- WS2, 2D sheet, -1% biaxial strain in its plane: r2SCAN mean nearest-neighbour distance 2.403 Å, distance between the outermost atomic planes 3.141 Å, shortest center-to-vertex distance in the S coordination polyhedron 2.403 Å, longest center-to-vertex distance in the S coordination polyhedron 2.403 Å
- HgZnS2 (space group P63mc), on the lattice of HgZnSe2: PBEsol mean nearest-neighbour distance 2.485 Å, average distance from the S site to its 4 nearest neighbors 2.554 Å
- Ta2Ti2HfN5 (space group R-3m, #166), on the lattice of HfTi2Mo2N5: r2SCAN mean nearest-neighbour distance 2.159 Å, average distance from the Ta site to its 6 nearest neighbors 2.185 Å
- Y3LuC3 (space group Cc), on the lattice of LuSc3C3: r2SCAN mean nearest-neighbour distance 2.319 Å, average distance from the Y site to its 3 nearest neighbors 2.356 Å